First-principles data

Crystal; Symmetry; Case; Theory; Remark; Result
bare Cu(100); -; "surface Cu atom (bonded to 8 Cu, and to Cl of the adsorbate; level with the adsorbate-free surface's top heavy atom; one of 8 alike) beside reacted Cl2 (split into 2 × Cl (on Cu)), coverage 0.99 per nm²"; r2SCAN on r2SCAN+rVV10 geometries; other products may be lower; "ground-state Bader charge of Cu 0.12 e; final-state Bader charge of Cu, including the core-hole charge 0.60 e"
Mo3Al; Pm-3n; Cu migration by the vacancy mechanism, on Mo's site, paired with a vacancy of Mo; DFT-r2SCAN; -; "Bader charge on Cu at the saddle point -0.72 e; magnetic moment of Cu at the transition state 0 μ_B; V_rel (saddle point) -2.6 Å³; shortest Cu-Al interatomic distance at the saddle point 2.49 Å; shortest Cu-Mo interatomic distance at the saddle point 2.51 Å"
Cu2O(111) (clean surface); -; "surface Cu atom (bonded to O; 1.1 Å below the adsorbate-free surface's top heavy atom; one of 2 alike) beside reacted NF3 (split into NO (with O from the slab, with no bond to the surface) and 3 × F (on Cu)), adsorbed at an areal density of 0.81/nm²"; r2SCAN on r2SCAN+rVV10 geometries; "another termination may be more stable; the surface is metastable, as it has a lower form; includes a rearrangement of the slab; other products may be lower; less sure, as electrons probably drifted into a level that the hole pulls down"; final-state Bader charge of Cu, including the core-hole charge 0.83 e